Simulation summary

formula; system; functional; remark; result
single Ti adatom at a close-packed step on the Nb(110) surface; -; PBEsol; "the same calculation in r2SCAN+rVV10 missed its lab check on barriers; functionals disagree on its spin"; "hopping barrier on the upper terrace 0.149 eV; hopping barrier along the step's foot 0.316 eV; barrier for descending the step by a hop, from its upper edge 1.288 eV; Ehrlich-Schwoebel barrier by a hop (descent saddle less terrace saddle) 0.996 eV; barrier for descending the step by exchange, from its upper edge 0.527 eV; Ehrlich-Schwoebel barrier by exchange (descent saddle less terrace saddle) 0.235 eV"
amorphous indium gallium zinc oxide with an atomic ratio of In:Ga:Zn = 1:1:2; Ga atom (bonded to 5 O at 1.88 to 2.02 Å), pristine structure from quench run 7; HSE06 on r2SCAN geometries; "such values missed their lab check; a learned potential made the glass"; quadrupole coupling C_Q of ⁷¹Ga 20.5 MHz